DFT results

Task: estimate the rev-vdW-DF2 result for the band of the antisymmetric Mo-Cl stretch of Cl bonded to Mo (one mode per cell) at the reacting site before the step O-H* + (O)2MoCl3* → (O)3MoCl2* + HCl (earlier: MoCl5 binds at O-H and loses Cl as HCl, then the grafted group loses Cl as HCl to another O-H) on amorphous SiO2 with 4.1 OH/nm² (1.5 nm² supercell) (remark: one small patch, and a learned potential made the glass).
Answer: mean bond distance of the stretching bonds 2.336 Å

Task: estimate the rev-vdW-DF2 result for the band of the symmetric Si-H stretch of SiH3 bonded to Si (one mode per cell) at the reacting site after the step Si2H6(g) → SiH3* + SiH3* (at the two atoms of one dimer (bare Si and bare C)) on Si(001)-(2×1) slab with the remaining surface sites passivated by hydrogen (2.4 nm² supercell) (remark: the product may have lower forms).
Answer: mean bond distance of the stretching bonds 1.500 Å

Q: What does r²SCAN+rVV10 give for the band of the Mo-O stretch of O bonded to Mo (one mode per cell) at the reacting site after the step O-H* + MoO2Cl2 → O-MoO2Cl* + HCl on amorphous HfO2 with 6.7 OH/nm² (1.2 nm² supercell) (remark: one small patch, and a learned potential made the glass; the product may have lower forms)?
A: The mean bond distance of the stretching bonds is 1.680 Å and the Cartesian harmonic force constant k coupling the two atoms along their bond is 50.5 eV/Å².

Task: estimate the r²SCAN+rVV10 result for the band of the antisymmetric Mo-O stretch of O bonded to Mo (one mode per cell) at the reacting site after the step O-H* + MoO2Cl2 → O-MoO2Cl* + HCl on amorphous InGaZnO4 with 6.9 OH/nm² (1.2 nm² supercell) (remark: one small patch, and a learned potential made the glass; the product may have lower forms).
Answer: mean bond distance of the stretching bonds 1.707 Å and Cartesian harmonic force constant k coupling the two atoms along their bond 43.5 eV/Å²